Calculated properties

1. O/Co(1 ML)/Ir(111) (ε = -4%): the mean of r2SCAN and BEEF-vdW (remark: may be unconverged) adsorbate-induced work function change at 1/4 ML 0.56 eV
2. Σ19(331) boundary in rhodium with fluorine replacing the host atom at the spacious site: r2SCAN (our DFT code, on a learned potential's structure, mesh ang: 45) segregation energy per defect -2.44 eV, grain boundary energy per unit area -1.20 J m⁻²
3. P migration along the Si⁰–Si³⁺–O path at the Si(001)/SiO2 interface (model A, entry 5, Si–Si = 2.33 Å, Si–O–Si = 131°): r2SCAN (CP2K, relaxed) reaction energy ΔE for the diffusion step 2.69 eV
4. Σ9(114) GB in Cu: LDA (SIESTA, on a learned potential's structure, single-ζ) specific GB resistivity γ 0.116 fΩ m²
5. Ga substituting for Ge in plane 3 (site 5, 2 Ge and 2 Si neighbors) at the a-Ti0.50(Si,Ge)0.50/Si0.5Ge0.5 interface, wide sample 7: a tunnelling model on HSE06 + SOC log10 of the specific contact resistance in Ω cm² -9.22
6. atomic oxygen on a -3% strained V(110) surface: PET-MAD (a learned potential) O adsorption energy at 1/4 ML coverage -6.42 eV, adsorption energy of oxygen on increasing the coverage from 1/4 to 1/2 ML -5.48 eV, O adsorption energy (θ = 1/2 → 1 ML) -4.36 eV, surface-normal vibrational wavenumber of O at 1/4 ML 548 cm^-1
7. Si/amorphous Ti0.50Si0.50 interface (sample 10) with As in place of Si at site 2 of layer 1 (neighboring atoms: 2 Ti and 2 Si): HSE06 + SOC segregation energy ΔE_seg vs. bulk -1.16 eV, shift in the Schottky barrier for electrons -0.07 eV
8. (10-15) ruthenium grain boundary in its second structural form: DFT (r2SCAN) grain boundary energy per unit area 1.896 J m⁻², grain boundary excess volume 0.268 Å
9. oxygen on Ir(111) at -1.4% strain: the mean of r2SCAN and BEEF-vdW O adsorption energy at 1/4 ML coverage -1.51 eV, surface-normal vibrational wavenumber of O at 1/4 ML 505 cm^-1, energy of interchanging the first and second layers of the O-covered surface 0.00 eV/atom
10. Σ11(332) grain boundary in Cu with S in hole 1 and C in hole 3 and its roomy atom taken out and S for its tight atom: DFT (r2SCAN) segregation energy per defect -0.462 eV, grain boundary energy per unit area 0.428 J m⁻², grain boundary excess volume 1.47 Å, specific GB resistivity γ 1.115 fΩ m²
11. O/Ta(110) after exposure to 300 L of O2 at 600 K: kinetic Monte Carlo on PET-MAD (a learned potential) surface coverage of O atoms 0.94 ML
12. Rh Σ5(210) GB with interstitial B (site 1) and substitutional P (large-volume site): HSE06 (VASP, on a learned potential's structure, coarse mesh) segregation energy per defect -1.14 eV
13. B for Si in plane 1 (site 1, with 2 Ge and 2 Si as neighbours) at a contact of amorphous Ti0.33(Si,Ge)0.67 on Si0.5Ge0.5, sample 2: a tunnelling model on HSE06 + SOC log10 of the specific contact resistance in Ω cm² -9.21
14. silicon contacted by amorphous Ti0.50Si0.50 (sample 10) with B in place of Si at site 2 of plane 5 (4 neighboring Si atoms): r2SCAN (VASP, unrelaxed, k points: 2) segregation energy ΔE_seg vs. bulk -0.33 eV, shift in the Schottky barrier for electrons 1.142 eV
15. the insertion of Al(CH3) into H3Si-PH2: CCSD(T) (PySCF, basis: cc-pV(T+d)Z) energy change of the reaction -136.01 kJ/mol
16. Ru (10-11) grain boundary with S at interstitial site 1 and O at interstitial site 3: r2SCAN (our DFT code, on a learned potential's structure) specific GB resistivity γ 1.411 fΩ m²